NaMgTeI [P3m1] | r2SCAN + spin-orbit coupling | spin splitting ΔEVB 0.00 meV | conduction band spin-splitting energy 0.00 meV | SOC-induced spin-splitting parameter α (conduction band) 0.10 eV Å
zinc metastannate [R3̄c] | r2SCAN + spin-orbit coupling | spin splitting ΔEVB 0.00 meV | linear spin-splitting coefficient for holes 0.00 eV Å | conduction band spin-splitting energy 0.00 meV | SOC-induced spin-splitting parameter α (conduction band) 0.00 eV Å
Ba3Sc2O5Te [P4/mmm] | r2SCAN + spin-orbit coupling | spin splitting ΔEVB 0.00 meV | linear spin-splitting coefficient for holes 0.00 eV Å | conduction band spin-splitting energy 0.00 meV | SOC-induced spin-splitting parameter α (conduction band) 0.00 eV Å
Rb₄Te₂S₅ [Cm] | r2SCAN + spin-orbit coupling | spin splitting ΔEVB 12 meV | conduction band spin-splitting energy 12 meV | SOC-induced spin-splitting parameter α (conduction band) 0.32 eV Å
KTlZrF₆ [P3̄1c] | r2SCAN + spin-orbit coupling | spin splitting ΔEVB 0.00 meV | linear spin-splitting coefficient for holes 0.00 eV Å | conduction band spin-splitting energy 0.00 meV | SOC-induced spin-splitting parameter α (conduction band) 0.00 eV Å
Ag₈SiTe₆ [Pmn2₁] | r2SCAN + spin-orbit coupling | spin splitting ΔEVB 19 meV | linear spin-splitting coefficient for holes 0.67 eV Å | conduction band spin-splitting energy 10 meV | SOC-induced spin-splitting parameter α (conduction band) 0.33 eV Å
Ba₃Sr₄O₇ [Immm] | r2SCAN + spin-orbit coupling | spin splitting ΔEVB 0.00 meV | linear spin-splitting coefficient for holes 0.00 eV Å | conduction band spin-splitting energy 0.00 meV | SOC-induced spin-splitting parameter α (conduction band) 0.00 eV Å
Sr₃CrN₄ [Pmn2₁] | r2SCAN + spin-orbit coupling | spin splitting ΔEVB 0.00 meV | conduction band spin-splitting energy 0.00 meV